Computed values

amorphous InGaZnO4 of low density (4.75 g/cm³), Zn atom (neighbours O at 1.79, 1.82 and 2.27 Å; nearest metal Zn at 2.90 Å; 2.9 Å from the defect) at an O vacancy (charge +1; the missing O was bonded to 1 In, 1 Ga and 2 Zn; nearest metals Zn at 2.1 Å, Ga at 2.2 Å, In at 2.4 Å, Zn at 2.9 Å and Zn at 2.9 Å) by LAK on r2SCAN geometries (remark: not checked against measurements; a learned potential made the glass; the isotropic part lacks core polarization; this form is never the stable one in HSE06) → isotropic ⁶⁷Zn hyperfine coupling constant -29.8 MHz, smallest-magnitude ⁶⁷Zn A-tensor principal component -27.4 MHz, principal ⁶⁷Zn hyperfine coupling constant of intermediate magnitude -28.4 MHz, ⁶⁷Zn HFC tensor principal value of greatest magnitude -33.5 MHz